Calculated properties

According to r²SCAN+U+rVV10, the rubidium strontium manganese bromide Rb$_{2}$SrMnBr$_{6}$ [Fm-3m] has a V$_{zz}$ at the Br nucleus of 11.8 ×10²¹ V/m², a η$_{Q}$(Br) of 0.00, a magnitude of C$_{Q}$(Br) of 88.2 MHz and a highest NQR transition frequency for Br of 44.1 MHz.

According to r²SCAN, YGeSe [P4/nmm] has a V$_{zz}$ at the Y nucleus of 2.96 ×10²¹ V/m², a η$_{Q}$(Y) of 0.00, a V$_{zz}$ at the Ge nucleus of -15.1 ×10²¹ V/m², a η$_{Q}$(Ge) of 0.00, a magnitude of C$_{Q}$(Ge) of 71.3 MHz and a highest NQR transition frequency for Ge of 11.9 MHz.

According to r²SCAN, gittinsite (CaZrSi$_{2}$O$_{7}$) has a V$_{zz}$ at the Ca nucleus of 5.55 ×10²¹ V/m², a η$_{Q}$(Ca) of 0.45, a magnitude of C$_{Q}$(Ca) of 5.48 MHz, a highest NQR transition frequency for Ca of 1.15 MHz, a V$_{zz}$ at the Zr nucleus of 6.27 ×10²¹ V/m² and a η$_{Q}$(Zr) of 0.94.

At the r²SCAN level, the Ta-V-Ru compound TaV$_{4}$Ru$_{5}$ [P4/mmm] shows a V$_{zz}$ at the Ta nucleus of -6.11 ×10²¹ V/m², a η$_{Q}$(Ta) of 0.00, a magnitude of C$_{Q}$(Ta) of 468 MHz and a highest NQR transition frequency for Ta of 100 MHz.

According to r²SCAN, the Mg-Pd-Ag compound Mg$_{2}$Pd$_{3}$Ag [Cmmm] has a V$_{zz}$ at the Mg nucleus of -0.54 ×10²¹ V/m², a η$_{Q}$(Mg) of 0.71, a magnitude of C$_{Q}$(Mg) of 2.60 MHz, a highest NQR transition frequency for Mg of 0.721 MHz, a V$_{zz}$ at the Ag nucleus of 3.26 ×10²¹ V/m² and a η$_{Q}$(Ag) of 0.72.

At the r²SCAN level, ScHfPSe [R3m] shows a V$_{zz}$ at the Sc nucleus of 0.34 ×10²¹ V/m², a η$_{Q}$(Sc) of 0.00, a magnitude of C$_{Q}$(Sc) of 1.79 MHz, a highest NQR transition frequency for Sc of 0.383 MHz, a V$_{zz}$ at the Hf nucleus of 0.15 ×10²¹ V/m² and a η$_{Q}$(Hf) of 0.00.

According to r²SCAN, Y2CoAl4Ge2 [I4/mmm] has a V$_{zz}$ at the Y nucleus of 1.74 ×10²¹ V/m², a η$_{Q}$(Y) of 0.00, a V$_{zz}$ at the Co nucleus of 2.32 ×10²¹ V/m², a η$_{Q}$(Co) of 0.00, a magnitude of C$_{Q}$(Co) of 23.5 MHz and a highest NQR transition frequency for Co of 5.04 MHz.

According to r²SCAN+rVV10, Cs2AgU2S6 [C2/m] has a V$_{zz}$ at the Cs nucleus of -13.8 ×10²¹ V/m², a η$_{Q}$(Cs) of 0.22, a magnitude of C$_{Q}$(Cs) of 1.15 MHz, a highest NQR transition frequency for Cs of 0.245 MHz, a V$_{zz}$ at the Ag nucleus of 2.83 ×10²¹ V/m² and a η$_{Q}$(Ag) of 0.19.

At the r²SCAN level, LaPt2Al4 [Pnma] shows a V$_{zz}$ at the La nucleus of 5.01 ×10²¹ V/m², a η$_{Q}$(La) of 0.35, a magnitude of C$_{Q}$(La) of 25.0 MHz and a highest NQR transition frequency for La of 5.28 MHz.

At the r²SCAN level, ordered Ba$_{0.5}$Ca$_{0.5}$BeBO$_{3}$F [P-3c1] shows a V$_{zz}$ at the Ba nucleus of 8.55 ×10²¹ V/m², a η$_{Q}$(Ba) of 0.00, a magnitude of C$_{Q}$(Ba) of 48.8 MHz, a highest NQR transition frequency for Ba of 24.4 MHz, a V$_{zz}$ at the Ca nucleus of -3.46 ×10²¹ V/m² and a η$_{Q}$(Ca) of 0.00.

At the r²SCAN+rVV10 level, C$_{6}$H$_{9}$ClINO [P2$_{1}$/c] shows a V$_{zz}$ at the Cl nucleus of -1.55 ×10²¹ V/m², a η$_{Q}$(Cl) of 0.23, a magnitude of C$_{Q}$(Cl) of 3.07 MHz and a highest NQR transition frequency for Cl of 1.55 MHz.

At the r²SCAN level, the Ir-Mn-Ga compound Ir$_{2}$MnGa [P4/mmm] shows a V$_{zz}$ at the Mn nucleus of -1.59 ×10²¹ V/m², a η$_{Q}$(Mn) of 0.92, a magnitude of C$_{Q}$(Mn) of 12.7 MHz, a highest NQR transition frequency for Mn of 3.39 MHz, a V$_{zz}$ at the Ga nucleus of 2.24 ×10²¹ V/m² and a η$_{Q}$(Ga) of 0.61.

At the r²SCAN level, the La-Ta-Nb-Ir compound LaTaNbIr$_{2}$ [I-4m2] shows a V$_{zz}$ at the La nucleus of 4.80 ×10²¹ V/m², a η$_{Q}$(La) of 0.00, a magnitude of C$_{Q}$(La) of 23.9 MHz, a highest NQR transition frequency for La of 5.13 MHz, a V$_{zz}$ at the Ta nucleus of 17.7 ×10²¹ V/m² and a η$_{Q}$(Ta) of 0.00.

According to r²SCAN+rVV10, the strontium yttrium gold selenide SrYAuSe$_{3}$ [C2/m] has a V$_{zz}$ at the Sr nucleus of -2.53 ×10²¹ V/m², a η$_{Q}$(Sr) of 0.94, a magnitude of C$_{Q}$(Sr) of 18.6 MHz, a highest NQR transition frequency for Sr of 2.87 MHz, a V$_{zz}$ at the Y nucleus of 1.95 ×10²¹ V/m² and a η$_{Q}$(Y) of 0.38.

At the r²SCAN level, Y2Cu2Al3 [C2/m] shows a V$_{zz}$ at the Y nucleus of 3.67 ×10²¹ V/m², a η$_{Q}$(Y) of 0.64, a V$_{zz}$ at the Cu nucleus of 3.19 ×10²¹ V/m², a η$_{Q}$(Cu) of 0.62, a magnitude of C$_{Q}$(Cu) of 17.0 MHz and a highest NQR transition frequency for Cu of 9.02 MHz.

At the r²SCAN level, the La-Ag-Bi compound La$_{5}$Ag$_{2}$Bi [I4/mcm] shows a V$_{zz}$ at the Ag nucleus of -3.62 ×10²¹ V/m², a η$_{Q}$(Ag) of 0.74, a V$_{zz}$ at the Bi nucleus of -20.2 ×10²¹ V/m², a η$_{Q}$(Bi) of 0.00, a magnitude of C$_{Q}$(Bi) of 206 MHz and a highest NQR transition frequency for Bi of 34.3 MHz.

According to r²SCAN, LaAg(CO$_{3}$)$_{2}$ [C2/c] has a V$_{zz}$ at the C nucleus of 2.88 ×10²¹ V/m² and a η$_{Q}$(C) of 0.12.

At the r²SCAN+rVV10 level, La4GeSbN [Cmcm] shows a V$_{zz}$ at the Ge nucleus of -3.66 ×10²¹ V/m², a η$_{Q}$(Ge) of 0.26, a magnitude of C$_{Q}$(Ge) of 17.3 MHz, a highest NQR transition frequency for Ge of 2.88 MHz, a V$_{zz}$ at the Sb nucleus of -6.29 ×10²¹ V/m² and a η$_{Q}$(Sb) of 0.62.

According to r²SCAN+U, alluaudite-type NaCu$_{4}$(AsO$_{4}$)$_{3}$ has a V$_{zz}$ at the Na nucleus of -0.70 ×10²¹ V/m², a η$_{Q}$(Na) of 0.81, a magnitude of C$_{Q}$(Na) of 1.76 MHz and a highest NQR transition frequency for Na of 0.970 MHz.

At the r²SCAN+rVV10 level, the copper magnesium tin telluride Cu$_{2}$MgSnTe$_{4}$ [I-4] shows a V$_{zz}$ at the Mg nucleus of 0.103 ×10²¹ V/m², a η$_{Q}$(Mg) of 0.00, a magnitude of C$_{Q}$(Mg) of 0.493 MHz, a highest NQR transition frequency for Mg of 0.148 MHz, a V$_{zz}$ at the Sn nucleus of 0.28 ×10²¹ V/m² and a η$_{Q}$(Sn) of 0.00.

At the r²SCAN+rVV10 level, the barium palladium arsenide BaPdAs [P-6m2] shows a V$_{zz}$ at the Ba nucleus of -8.69 ×10²¹ V/m², a η$_{Q}$(Ba) of 0.00, a magnitude of C$_{Q}$(Ba) of 49.6 MHz, a highest NQR transition frequency for Ba of 24.8 MHz, a V$_{zz}$ at the As nucleus of -12.8 ×10²¹ V/m² and a η$_{Q}$(As) of 0.00.

According to r²SCAN, Sc2Ni3Ge4 [Cmce] has a V$_{zz}$ at the Sc nucleus of -2.05 ×10²¹ V/m², a η$_{Q}$(Sc) of 0.81, a magnitude of C$_{Q}$(Sc) of 10.9 MHz and a highest NQR transition frequency for Sc of 2.17 MHz.

According to r²SCAN, Ba2TaMoN5 [Cmc21] has a V$_{zz}$ at the Ta nucleus of 22.9 ×10²¹ V/m², a η$_{Q}$(Ta) of 0.84, a magnitude of C$_{Q}$(Ta) of 1756 MHz, a highest NQR transition frequency for Ta of 348 MHz, a V$_{zz}$ at the Mo nucleus of -8.44 ×10²¹ V/m² and a η$_{Q}$(Mo) of 0.60.

According to r²SCAN, the Sr-Pd-Zn compound Sr$_{2}$Pd$_{3}$Zn$_{2}$ [C2/m] has a V$_{zz}$ at the Sr nucleus of 7.23 ×10²¹ V/m², a η$_{Q}$(Sr) of 0.84, a magnitude of C$_{Q}$(Sr) of 53.3 MHz, a highest NQR transition frequency for Sr of 8.36 MHz, a V$_{zz}$ at the Zn nucleus of 6.68 ×10²¹ V/m² and a η$_{Q}$(Zn) of 0.36.